Computed values

Task: estimate the r²SCAN result for cobalt replacing aluminum (Co_Al) in Al3InP4 in P-43m, no. 215 (an ordered alloy) (remark: this charge state isn't settled).
Answer: QTAIM charge of the Co atom with the defect in the 0 charge state 0.56 e

Q: What does r2SCAN+rVV10 give for cobalt in an interstitial position (Co_i) in As2Se3 in C2/m, no. 12 (remark: this charge state isn't settled)?
A: The QTAIM charge of the Co atom with the defect in the +2 charge state is 0.57 e and the QTAIM charge of the Co atom with the defect in the -1 charge state is 0.48 e.